Computed values

Compound, Space group, Functional, Mean atomic spin moment of nickel including its induced spin density [μB]
tetragonal TlNi2S2, I4/mmm, r2SCAN, 1.28